Simulation summary

Compound; Symmetry; System; Method; Remark; Result; experiment
rhombohedral bismuth scandium oxide (Bi₃ScO₆); R3̄; -; r²SCAN; -; "electron–LO-phonon coupling constant αe 2.71; electron-polaron binding energy Eb 154 meV; electron polaron mass 2.1 m_0; Fröhlich α (holes) 2.97; hole polaron binding energy 170 meV; hole polaron effective mass 2.8 m_0"; -
orthorhombic yttrium hafnium sulfide (Y₂HfS₅); Pnma; -; r²SCAN; without LO-TO splitting; highest phonon wavenumber at q = 0 (without LO–TO splitting) 365 cm⁻¹; -
tetragonal nickel rhodite; -; -; r2SCAN+U; without LO-TO splitting; highest phonon wavenumber at q = 0 (without LO–TO splitting) 611 cm⁻¹; -
tetragonal AgCu₂PS₄; I4̄2m; temp. 300 K; r²SCAN; -; "lattice thermal conductivity (kL) 1.1 W m⁻¹ K⁻¹; isotopically pure lattice thermal conductivity 1.1 W m⁻¹ K⁻¹; lattice thermal conductivity of a polycrystal with 100 nm grains 0.88 W m⁻¹ K⁻¹; thermal diffusivity of the lattice 0.54 mm²/s; CV 2.00 MJ/(m³ K); heat-capacity-weighted anharmonic phonon linewidth as a percentage of frequency 5.5"; -
monoclinic calcium bismuth scandium oxide (Ca₂BiScO₆); P2₁/c; -; r²SCAN; -; "lattice vibrational free energy at 50 K 59 meV atom⁻¹; lattice vibrational free energy at 100 K 58 meV atom⁻¹; lattice vibrational free energy at 200 K 48 meV atom⁻¹; lattice vibrational free energy at 298 K 31 meV atom⁻¹; lattice vibrational free energy at 600 K -60 meV atom⁻¹; lattice vibrational free energy at 1000 K -237 meV atom⁻¹"; -
Ba2P7Br; P21/m; holes; HSE06 with spin–orbit coupling; -; "peak thermoelectric power factor per relaxation time at 300 K 12 ×10¹⁰ W/(m K² s); peak thermoelectric power factor per relaxation time at 600 K 27 ×10¹⁰ W/(m K² s); peak thermoelectric power factor per relaxation time at 900 K 34 ×10¹⁰ W/(m K² s)"; -
orthorhombic SrGa₂Te₂Se₂; Cccm; temp. 300 K; r2SCAN+rVV10; -; "median vg (heat carriers, lowest-κ direction) 1.3 km s⁻¹; median heat-carrier lifetime in the least thermally conductive direction 11 ps"; -
hexagonal Y-Hf-Pd-Al compound YHfPd₄Al₂; P6̄m2; -; PBEsol with spin–orbit coupling; -; "Eliashberg coupling constant λ 0.36; share of the total EPC constant due to the three lowest-frequency phonon branches 25 %; superconducting critical temperature Tc 0.12 K; superconducting Tc from anisotropic theory 0.13 K; McMillan Tc 0.14 K; superconducting transition temperature from the Allen–Dynes formula 0.14 K"; Pd2Hf0.5Y0.5Al (alloy, Heusler, Fm-3m): superconducting temperature = 2.9 K (polycrystal, transition midpoint, resistivity)
monoclinic gadolinium copper sulfide (GdCuS₂); P2₁/c; temp. 300 K; r²SCAN; -; "lattice thermal conductivity along the a axis within a single 100 nm grain 1.1 W m⁻¹ K⁻¹; lattice thermal conductivity along the b axis within a single 100 nm grain 1.5 W m⁻¹ K⁻¹; phonon thermal conductivity in the c direction inside one 100 nm grain 1.4 W m⁻¹ K⁻¹"; -
orthorhombic barium strontium zinc sulfide (BaSrZnS₃); Pnma; temp. 600 K; r2SCAN+rVV10; -; "phonon frequency below which 50% of the heat is carried for a grain size of 100 nm 51 cm⁻¹; phonon frequency below which 90% of the heat is carried for a grain size of 100 nm 123 cm⁻¹"; -
orthorhombic copper aluminum tin sulfide (CuAlSnS₄); Imma; -; r²SCAN; -; wavenumber of the highest-lying longitudinal polar phonon 419 cm⁻¹; -
tetragonal Al₂GeO; I4̄2d; -; HSE06 with spin–orbit coupling; -; "thermoelectric power of the undoped crystal at 300 K 11 μV K⁻¹; thermoelectric power of the undoped crystal at 600 K 11 μV K⁻¹; thermoelectric power of the undoped crystal at 900 K 11 μV K⁻¹"; -
ZnCoTi(PO4)3; R3c; -; r2SCAN+U; -; cv at 298 K 0.648 kJ/(kg K); -
Sc2GeO5; C2/c; -; r²SCAN; -; "position of the strongest Raman peak 836 cm⁻¹; integrated intensity of the strongest Raman line as a percentage of the total 9; Raman efficiency (strongest line) 37 ×10⁻⁹ per cm per sr; total Raman scattering efficiency S 410 ×10⁻⁹ per cm per sr; orientationally averaged clamped-ion permittivity 3.67"; -
MnHf(AsO4)2; I-4m2; -; r2SCAN+U; -; "mean on-site force constant Φii of Mn 132 N/m; mean on-site force constant Φii of Hf 330 N/m; mean on-site force constant Φii of As 790 N/m; mean on-site force constant Φii of O 275 N/m"; -
B2 ScAg; Pm-3m; Sc 2p3/2 core level; HSE; -; BE relative to EF 398.00 eV; -
hexagonal neodymium heptatantalate; P6̄c2; -; r²SCAN; -; "lattice vibrational free energy at 50 K 70 meV atom⁻¹; lattice vibrational free energy at 100 K 68 meV atom⁻¹; lattice vibrational free energy at 200 K 59 meV atom⁻¹; lattice vibrational free energy at 298 K 42 meV atom⁻¹; lattice vibrational free energy at 600 K -44 meV atom⁻¹; lattice vibrational free energy at 1000 K -214 meV atom⁻¹"; -
rhombohedral rubidium neodymium selenide (RbNdSe₂); R3̄m; -; HSE; -; "electronic contribution to the dielectric constant 4.87; optical refractive index 2.21; optical anisotropy Δn 0.266; reflectance R (hν < Eg) 0.142; electronic dipole polarizability 17.3 Å³ per formula unit"; -
SrZr4(PO4)6; R-3; -; r²SCAN; -; "percent change in lattice parameter a per 1% change in volume 0.49; percentage change in lattice constant c for a volume change of 1% 0.02"; -
LiCaAlN2; P21/c; -; r²SCAN; -; volume per atom 11 Å³/atom; -
cubic Al₄SbAs₃; P4̄3m; -; r2SCAN and r2SCAN+rVV10; signs depend on the cell's orientation; clamped-ion electro-optic coefficient r41 1.62 pm/V; -
Bi2O2S; P-3m1; -; HSE06 with spin–orbit coupling; -; ni at 900 K 1.7e+15 per cm³; -
K3Y(BO3)2; Pnnm; electrons; r2SCAN with spin–orbit coupling; -; "900 K Seebeck coefficient when doped to 1e+18 carriers per cubic centimeter -567 μV K⁻¹; 900 K Seebeck coefficient when doped to 1e+19 carriers per cubic centimeter -370 μV K⁻¹; 900 K Seebeck coefficient when doped to 1e+20 carriers per cubic centimeter -183 μV K⁻¹"; -
monoclinic bismuth indium sulfide (BiInS₂); C2/m; -; r2SCAN with spin–orbit coupling; The undoped crystal's own electrons and holes change the coefficient by 10 μV/K or more up to 10²⁰ per cm³ at 300 K, up to 10²⁰ at 600 K and up to 10²⁰ at 900 K, and the second set's often at heavier doping and lower temperature too. Those values hang on the overlap, and on giving electrons and holes the same relaxation time. r2SCAN can close a real gap. HSE06 gives these bands no gap; "thermoelectric power of the undoped crystal at 300 K 15 μV K⁻¹; thermoelectric power of the undoped crystal at 600 K 20 μV K⁻¹; thermoelectric power of the undoped crystal at 900 K 13 μV K⁻¹"; -